| Formula | Space group | Case | Method | Result |
|---|---|---|---|---|
| Ag3Cr3TiS8 | Cm | - | DFT (r2SCAN) | EFG V_zz (Ti) -1.03 ×10²¹ V/m²; η_Q(Ti) 0.83; abs(C_Q) for Ti 6.18 MHz; highest ν_NQR(Ti) 1.23 MHz |
| NaYbS2 | R-3m | - | DFT (r2SCAN) | occupation n_5d per Yb atom 2.0; occupation n_4f per Yb atom 13.2; barycentre of the filled part of the Yb 4f band referenced to the Fermi energy -1.74 eV; occupation n_3p per S atom 4.8; barycentre of the filled part of the S 3p band referenced to the Fermi energy -1.79 eV |
| CaBiO(CO3)F | Pcca | - | r²SCAN shifted to the HSE06 gap with spin–orbit coupling | long-wavelength index of refraction 1.96; electronic dielectric constant 3.83; refractive index at a wavelength of 589 nm 2.01; long-wavelength birefringence 0.050; optical birefringence at 589 nm 0.059; Abbe's number 27 |
| Li6Pd2O7 | P-1 | - | DFT (r2SCAN) | shortest Li–O distance 1.91 Å; shortest Pd–O distance 1.98 Å |
| Ca3Au4Sn2 | C2/m | 119Sn Mössbauer spectroscopy | DFT (r2SCAN) | tin isomer shift referenced to SnO2 or CaSnO3 1.94 mm/s; Mössbauer quadrupole splitting of tin -1.52 mm/s; EFG V_zz (Sn) 18.2 ×10²¹ V/m²; η_Q(Sn) 0.24 |
| K8Au2OSe | Cmmm | - | DFT (r2SCAN) | reflectivity at 450 nm 22 %; reflectivity at 550 nm 19 %; reflectivity at 633 nm 11 %; reflectivity at 650 nm 10 % |
| Sc6CoNi5 | Cmmm | - | DFT (r2SCAN) | occupation n_3d per Sc atom 2.0; barycentre of the filled part of the Sc 3d band referenced to the Fermi energy -2.14 eV; occupation n_3d per Co atom 7.9; barycentre of the filled part of the Co 3d band referenced to the Fermi energy -2.04 eV; occupation n_3d per Ni atom 8.9; barycentre of the filled part of the Ni 3d band referenced to the Fermi energy -2.16 eV |
| Mg4Pt7Si6 | Im-3m | - | DFT (r2SCAN) | absorptive part of the interband relative permittivity at 3 eV 19; absorptive part of the interband relative permittivity at 5 eV 9.4 |
| Na2Ti2Sb2O | I4/mmm | - | DFT (r2SCAN) | largest on-site spin moment (sphere-integrated) 0.53 μ_B; energy difference E_non-AM − E_AM between the most stable non-altermagnetic and altermagnetic orders -34 meV per magnetic atom |
| ordered LaGa2.5Al1.5 | Ibam | - | DFT (r2SCAN) | average Bader charge of La 1.45 e; average Bader charge of Ga -1.20 e; average Bader charge of Al 1.04 e |
| BaZrSe2S | P4/mmm | - | r²SCAN+rVV10 | atomic volume 27.6 Å³ per atom |
| Sr3CrNb2O9 | P-3m1 | - | r²SCAN+U | atomic volume 12.6 Å³ per atom |
| Rb2MoOF5 | I4mm | - | r²SCAN+U | calculated energy gap 2.76 eV |
| Nd4Ga2O9 | P2_1/c | - | DFT (r2SCAN) | average Bader charge of Nd 2.23 e; average Bader charge of Ga 1.88 e; average Bader charge of O -1.41 e |
| La2Zn2Sn | P4/mbm | - | DFT (r2SCAN) | atomic volume 25.7 Å³ per atom |
| C12H12CuN2O8 | P-1 | - | r²SCAN+rVV10 | μ_0M 0.037 T |